First-principles data

SiCl2I2 adsorbed on Si-terminated IrSi(011) (axes b < a < c) by rev-vdW-DF2 → nearest-neighbour I_ads–Si_surf distance 2.94 Å, nearest-neighbour I_ads–Ir_surf distance 2.87 Å, internal Cl-Si bond length of the adsorbate 2.06 Å, longest intra-adsorbate Si-I bond length 2.54 Å
adsorbed iodine atom on Si-terminated TiSi2(111) (C54 phase) in the presence of 15.4 preadsorbed Si atoms per nm², 1.36 nm² cell by rev-vdW-DF2 (remark: the surface itself rearranges; the layer rearranges into a lower form than its reference; the layer is metastable) → nearest-neighbour I_ads–Si_surf distance 2.48 Å
I(ads) as an atomic adsorbate on Si-terminated NbSi2(10-12) by rev-vdW-DF2 → nearest-neighbour I_ads–Si_surf distance 2.59 Å, nearest-neighbour I_ads–Nb_surf distance 2.96 Å
I adatom on Si-terminated tetragonal WSi2(112) by rev-vdW-DF2 → nearest-neighbour I_ads–Si_surf distance 2.51 Å
atomic I adsorbed on Si-terminated PtSi(011) (axes b < a < c) precovered with 3.8 CH2CHCH2 per nm², 1.58 nm² cell by rev-vdW-DF2 → nearest-neighbour I_ads–Si_surf distance 2.53 Å
I2 adsorbed on Si-terminated hexagonal MoSi2(10-11) by rev-vdW-DF2 (remark: some starts fell apart, so it may be short-lived) → nearest-neighbour I_ads–Si_surf distance 2.62 Å, internal I-I bond length of the adsorbate 2.96 Å
SiHI3* on Ni/Si-terminated NiSi(111) by rev-vdW-DF2 → nearest-neighbour I_ads–Si_surf distance 2.92 Å, longest intra-adsorbate I-Si bond length 2.56 Å, internal Si-H bond length of the adsorbate 1.55 Å
atomic I adsorbed on Si-terminated CoSi2(111) precovered with 6.3 I per nm², 1.12 nm² cell by rev-vdW-DF2 → nearest-neighbour I_ads–Si_surf distance 2.60 Å, nearest-neighbour I_ads–Co_surf distance 2.70 Å